DFT results

Formula  Symmetry  System  Method  Result
Y<sub>2</sub>GaSi<sub>2</sub>  -  (100) slab, thickness ≈ 8 Å, indices referred to the ordered cell, Tb substituted for the outermost Y  PBEsol  work function 3.54 eV
orthorhombic TaNb<sub>7</sub>N<sub>5</sub>  Amm2  Va<sub>Nb</sub><sup>0</sup> center (site 4 of 4), 26-site supercell  r2SCAN  mean outward shift of the defect site's first shell of neighbours -0.024 Å; largest shift of a host atom 0.110 Å
NiGaO<sub>3</sub>  -  (001) slab, ~9 Å slab cut parallel to {0001} of the hexagonal parent structure, with In occupying the outermost Ga sites  SCAN+rVV10  magnetic moment 0.20 μB per atom
Y3AsS2  Immm  neutral B interstitial, 30-atom cell  vdW-DF3-opt2  density of states within about 0.4 eV of the Fermi level 0.366 states/eV per atom
Hf4TiZn5  P4/mmm  -  PET-OMAD-S (machine-learned potential)  elastic constant C44 79.67 GPa; Poisson's ratio (Hill average) 0.348; longitudinal speed of sound in a polycrystal 4.008 km/s; transverse speed of sound in a polycrystal 1.935 km/s; elastic Debye temperature 252.5 K
tetragonal Y<sub>2</sub>Sb  I4/mmm  Bi<sub>Sb</sub> center, substitution level 1/10  r²SCAN+D3(BJ)-ATM+SOC  density of states within about 0.4 eV of the Fermi level 1.004 states/eV per atom
InGeS3  P-31m  -  r²SCAN+D3(BJ)  formation energy -0.64 eV per atom
rhombohedral Ti<sub>2</sub>V<sub>3</sub>Fe  R-3m  -  HSE06  formation energy 0.03 eV per atom
tetragonal HgP<sub>2</sub>  P4<sub>3</sub>2<sub>1</sub>2  -  PBEsol  bulk modulus 67 GPa
(110) tetragonal VW<sub>3</sub>Cr<sub>4</sub> surface  P4/mmm  4.2 Å thin film  HSE06  theoretical band gap 0.00 eV
trigonal Zn<sub>15</sub>CdS<sub>10</sub>Te<sub>6</sub>  P3m1  dopants far apart  r²SCANh  theoretical widest gap near the Fermi level 1.221 eV; theoretical gap between filled and empty levels 1.221 eV
cubic ScZrRuIr  F-43m  Nb<sub>Sc</sub> center, substitution level 1/8  r2SCAN  lattice constant a 6.474 Å; mean distance from the doped site to its 8 nearest neighbours 2.758 Å; change in volume per atom -0.218 %